First-principles data

Q: What does DFT (r2SCAN) give for B2 RhYb?
A: The bare intraband plasma frequency ħω_p is 5.02 eV, the lowest plasmon energy ħω_pl is 11.57 eV, the plasmonic FOM (−Re ε/Im ε) at 633 nm is 0.48, the opaque-surface solar absorptance α<sub>sol</sub> is 38 %, the daylight transmittance of a 10 nm film is 37 % and the interband ε<sub>2</sub> averaged over 800–2500 nm is 29.

Q: What does DFT (r2SCAN) give for IrRuNi<sub>2</sub> (I-4m2)?
A: The bare intraband plasma frequency ħω_p is 5.87 eV, the smallest eigenvalue of the unscreened plasma frequency tensor is 3.45 eV, the plasmonic FOM (−Re ε/Im ε) at 633 nm is 0.49, the opaque-surface solar absorptance α<sub>sol</sub> is 25 %, the daylight transmittance of a 10 nm film is 7 % and the bandwidth of hyperbolic dispersion is 0.00 eV.